PBEsol run on Mg3Zn2SeTe4 [R3m] finished: energy of formation = -0.66 eV per atom
optB88-vdW run on Sr₂IrCu [R3m, no. 160] finished: energy of formation = -0.24 eV per atom
r²SCAN run on Ca3In2O6 [I4/mmm] finished: energy of formation = -2.38 eV per atom
mBEEF run on B3AlAsSb3 [P3m1] finished: energy of formation = 0.30 eV per atom
PBEsol run on Ga₂AsPS₆Se₂ [P1, no. 1] finished: energy of formation = -0.32 eV per atom
PET-OMat-S (machine-learned potential) run on WTaRuNi [Pmmm, no. 47] finished: energy of formation = -0.09 eV per atom
r²SCAN+rVV10 run on Y₄CNO₂ [I4/mmm, no. 139] (remark: doubtful: it includes the strain energy of another functional's geometry) finished: energy of formation = -2.40 eV per atom
r²SCAN+rVV10 run on VOsPt₂ [P4/mmm, no. 123] finished: energy of formation = -0.34 eV per atom
rSCAN run on ordered Sr₀.₈Ba₀.₂S [I4/mmm, no. 139] (remark: doubtful: it includes the strain energy of another functional's geometry) finished: energy of formation = -2.43 eV per atom
OFR2 run on BaMg₂CdGa [I4mm, no. 107] finished: energy of formation = -0.29 eV per atom
PBEsol run on CaPdGe [P63/mmc] finished: energy of formation = -0.73 eV per atom
HSE06 run on Pb₄SeS₂Te [Cmmm, no. 65] finished: energy of formation = -0.51 eV per atom
HSE06 run on ordered Ba₀.₅Sr₀.₅Bi₅ [C2/m, no. 12] finished: energy of formation = -0.29 eV per atom
r²SCAN run on NbCoCuAl [F-43m] finished: energy of formation = -0.27 eV per atom
r²SCAN run on Os₆AlSi [P4/mmm, no. 123] finished: energy of formation = 0.33 eV per atom
PBEsol run on RbMg₃ZnPAs₂ [Pmm2, no. 25] finished: energy of formation = -0.55 eV per atom
RPA@r²SCAN run on TiWAl [I4mm, no. 107] (remark: doubtful: it includes the strain energy of another functional's geometry) finished: energy of formation = -0.10 eV per atom
RPA@r²SCAN run on dinickel boride (Ni₂B) [C2/m, no. 12] finished: energy of formation = -0.19 eV per atom [experiment: Ni2B (tetragonal, I4/mcm): formation enthalpy = -63.8 kJ/mol, or -0.22 eV/atom (298 K)]
BEEF-vdW run on CaLiScIn [F4̄3m, no. 216] finished: energy of formation = -0.20 eV per atom
LDA run on NaBC [P6̄m2, no. 187] finished: energy of formation = -0.10 eV per atom
r²SCAN run on Sc2HfO [P63/mmc] finished: energy of formation = -1.60 eV per atom
r²SCAN run on Li2YAlO4 [I-42m] finished: energy of formation = -3.07 eV per atom
rVV10 run on TiSn₂S₅Se [P3m1, no. 156] finished: energy of formation = -0.74 eV per atom
optB86b-vdW run on Ca₂FeO₃ [Immm, no. 71] (remark: doubtful: it includes the strain energy of another functional's geometry) finished: energy of formation = -2.55 eV per atom